First-principles data

RPBE ΔSCF on r2SCAN+rVV10 geometries predicts that a Cl atom (in Cl3Ge; bonded to Ge, and to Ir of the surface; one of 2 alike) of reacted GeCl4 (split into Cl3Ge (on Ir) and Cl (on Ir)) on bare Ir(111) (coverage 0.98 per nm²) (remark: not checked against measurements; other products may be lower) has a core-level Cl 2p3/2 binding-energy shift (relative to Cl bonded to Ge in gaseous GeCl4, after adding the adsorbate-free surface's work function) of -2.47 eV.

PBEsol on r2SCAN+rVV10 geometries predicts that a rocksalt MgO/BeO (001) superlattice (2 and 2 cation planes in turn, stress-free, space group P4/nmm, pseudocubic axes a ≤ b) (remark: not checked against measurements; the rock-salt cell is probably only metastable; the structure is a saddle, not a minimum) has a mean Born effective charge of Mg along a of 1.91 e, a mean Born effective charge of Mg along b of 1.91 e, a mean Born effective charge of Mg along c of 1.97 e, a mean Born effective charge of Be along a of 2.32 e, a mean Born effective charge of Be along b of 2.32 e and a mean Born effective charge of Be along c of 2.18 e.